splitting of surface-bound SiHF2 into surface-bound SiHF and one fluorine adatom on the molybdenum/silicon-terminated (110) face of tetragonal MoSi2
functional: r²SCAN+rVV10//rev-vdW-DF2
remark: the same calculation in rev-vdW-DF2 missed its lab check
activation barrier from the adsorbed reactant: 0.87 eV

the reaction NH2NH* → NH2* + NH* on Ru(10-15)
functional: rev-vdW-DF2
remark: this method missed its lab check
activation barrier from the adsorbed reactant: 0.61 eV

AlHI* → AlH* + I* on Al/Co-terminated CoAl(110)
functional: rev-vdW-DF2
remark: this method missed its lab check
activation barrier from the adsorbed reactant: 0.55 eV

Hf(NH2)Cl3* → Hf(NH)Cl3* + H* on Hf/N-terminated HfN(100)
functional: RPBE//rev-vdW-DF2
remark: the program warned about an electronic state
activation barrier from the adsorbed reactant: 1.44 eV